We ran r2SCAN+rVV10 on cubic CoSi$_{2}$(110) on top of hexagonal MgTe(11$\bar{2}$0) and found that its shortest distance across is 2.54 Å and its interface dipole is 0.346 eV. We ran r2SCAN+rVV10 with HSE06 band edges on the orthorhombic MgTi$_{2}$O$_{5}$(110)/monoclinic BiVO$_{4}$(010) heterojunction and found that its valence offset (film less substrate) is -0.672 eV and its conduction offset (film less substrate) is 0.639 eV. When Ba4Bi2O (space group I4mm) is calculated with r2SCAN+rVV10, the computed band gap is 0.86 eV. When In$_{0.375}$Ga$_{0.625}$As$_{0.25}$Sb$_{0.75}$/Ga$_{0.8125}$Al$_{0.1875}$Sb on AlSb(001) is calculated with HSE06+SOC, the electron barrier from the first layer into the second is 0.452 eV, the hole barrier from the first layer into the second is -0.000387 eV, the computed first layer's gap is 0.240 eV and the computed second layer's gap is 0.691 eV. We ran r2SCAN+rVV10 on rhombohedral GeTe(11$\bar{2}$0) on top of tetragonal CuGaS$_{2}$(110) and found that its work of separation is 0.413 J/m², its shortest distance across is 2.48 Å and its interface dipole is -0.504 eV. We ran r2SCAN+rVV10 with HSE06 band edges on the cubic Ge(111)/cubic ZrO$_{2}$(111) heterojunction and found that its valence offset (film less substrate) is 4.23 eV and its conduction offset (film less substrate) is -0.0897 eV. As measured, the interface of Ge with ZrO2 has a valence band offset of 3.36 eV (in size, XPS) and a conduction band offset of 1.76 eV (in size, XPS). When a film of IrY on a-HfSiO$_{4}$ is calculated with DFT (r2SCAN) (remark: a learned potential made the glass; this method failed a lab check: effective work function on HfO₂), the effective work function is 3.72 eV. When a film of cubic LaRh$_{2}$(100) on cubic Sr$_{3}$BiN(100), lattice match 2 is calculated with r2SCAN+rVV10 with HSE06 band edges (remark: this method failed a lab check: a barrier's change between two metals on one substrate), the electron barrier is 0.729 eV. We ran DFT (r2SCAN) on MgCd2ZnTe4 (space group I-4) and found that its bulk modulus is 42 GPa. We ran r2SCAN with HSE06 band edges on HfB2 on AlGaAs2(001) (remark: this method failed a lab check: a barrier's change between two contacts on one III–V crystal; this method failed a lab check: a barrier's change between two nitrides or other such compounds on Si or Ge) and found that its electron barrier is 0.590 eV and its hole barrier is 1.15 eV. When the tetragonal Zr$_{3}$GeO$_{8}$(001)/tetragonal NiSi$_{3}$P$_{4}$(102) heterojunction is calculated with r2SCAN+rVV10 with HSE06 band edges, the valence offset (film less substrate) is -4.33 eV and the conduction offset (film less substrate) is 0.476 eV. We ran r2SCAN+rVV10 with HSE06 band edges on the cubic GeTe(111)/trigonal La$_{2}$O$_{2}$Se(0001) heterojunction and found that its valence offset (film less substrate) is 0.805 eV and its conduction offset (film less substrate) is -2.18 eV. When β-Al0.5In0.25Ga1.25O3/β-AlIn0.25Ga0.75O3 on β-Al0.5In0.25Ga1.25O3(001) is calculated with a dielectric-dependent hybrid+SOC (remark: this method failed a lab check: barrier for holes), the hole barrier from the first layer into the second is 0.205 eV. We ran r2SCAN+rVV10 on cubic Si(100) on top of tetragonal AlInP$_{2}$(112) [zincblende (110)], lattice match 4 and found that its work of separation is 1.47 J/m², its shortest distance across is 2.24 Å and its interface dipole is 0.0947 eV. We ran r2SCAN+rVV10 with HSE06 band edges on the tetragonal SrZnF$_{4}$(112)/cubic MnS(100) heterojunction and found that its valence offset (film less substrate) is -4.35 eV and its conduction offset (film less substrate) is 0.488 eV. We ran r2SCAN+rVV10 on P63/m Si3N4(10-10) on Pnma LaFeO3(001), fit 2 and found that its work of separation is 2.62 J/m², its shortest distance across is 1.65 Å and its interface dipole is 1.50 eV. When rhombohedral KPrS$_{2}$(10$\bar{1}$4) on top of cubic ZnTe(100) is calculated with r2SCAN+rVV10, the work of separation is 0.653 J/m², the shortest distance across is 2.34 Å and the interface dipole is -1.45 eV. We ran r2SCAN+rVV10 on cubic Ag(110) on top of cubic LiZnP(110), lattice match 2 and found that its shortest distance across is 2.48 Å and its interface dipole is 0.644 eV. When a film of cubic HfN(100) on tetragonal CaMoO$_{4}$(001) is calculated with r2SCAN+rVV10 with HSE06 band edges (remark: this method failed a lab check: a barrier's change between two metals on one substrate), the electron barrier is 0.414 eV and the hole barrier is 4.41 eV. When R-3m B6P(01-12) on Fd-3m Si(110) is calculated with r2SCAN+rVV10 with HSE06 band edges, the valence offset (film less substrate) is -1.54 eV and the conduction offset (film less substrate) is 0.543 eV. We ran r2SCAN+rVV10 on orthorhombic LaYO$_{3}$(100) on top of trigonal Ge$_{3}$N$_{4}$(10$\bar{1}$0) and found that its work of separation is 2.27 J/m², its shortest distance across is 1.75 Å and its interface dipole is -1.24 eV. We ran r2SCAN+rVV10 on tetragonal Ca$_{2}$ZnN$_{2}$(001) on top of tetragonal PtS(101) and found that its work of separation is 1.22 J/m², its shortest distance across is 2.29 Å and its interface dipole is -3.03 eV. When β-Ga$_{1.75}$Al$_{0.25}$O$_{3}$/β-Ga$_{1.25}$Al$_{0.75}$O$_{3}$ on β-Ga$_{2}$O$_{3}$(010) is calculated with a dielectric-dependent hybrid+SOC, the electron barrier from the first layer into the second is 0.523 eV, the computed first layer's gap is 5.24 eV and the computed second layer's gap is 5.78 eV. We ran r2SCAN+rVV10 on trigonal TiSe$_{2}$(0001) on top of orthorhombic ZrSi$_{2}$(010) and found that its work of separation is 1.91 J/m², its shortest distance across is 2.65 Å and its contact potential is 2.15 eV.